Crystal & System & Method & Remark & Relative energy with respect to the wurtzite film [meV per formula unit] \\
\hline
layered hexagonal GaN alloyed with Zn and Hf (16.7% and 16.7% of the cation sublattice, respectively), flat layers imposed & clamped to the wurtzite phase's (0001) plane at +2% biaxial strain, one quasi-random Ga32Zn8Hf8N48 cell & r2SCAN+rVV10 & not checked against measurements & 284.4 \\
planar-constrained hexagonal h-AlN doped with Si on 6.25% of cation sites and charge-balanced by 2.08% cation vacancies & clamped to the wurtzite phase's (0001) plane at -1% biaxial strain, one quasi-random Al44Si3N48 cell & HSE06 on r2SCAN+rVV10 geometries & not checked against measurements & 476.9 \\